diffusion Monte Carlo on cohesion (with LDA's fixed nodes, against r2SCAN+rVV10) predicts that Cs2K5O2Br3 [I4/mmm] has a diffusion Monte Carlo correction to the cohesive energy of -0.04 eV atom⁻¹. r2SCAN+rVV10 predicts that the (1-11) surface of CNS2F5 [P-1] has a surface energy σ of 0.10 J/m². r²SCAN predicts that Ba6Re2ON6 [R-3] has a largest site-resolved magnetic moment of 0.10 μ_B, a volume magnetization μ0M of 0.00 T and an absolute DOS spin polarization at EF of 0.00 %. r2SCAN+rVV10 gives Cu2MgSnTe4 [I-4] a shear modulus of 20 GPa and a Young's modulus of 52 GPa.